At the r2SCAN+rVV10 level, the (111) surface of Li7MgCu4Ge3Si (P-43m) (another cut) shows a specific surface energy of 1.1 J m⁻².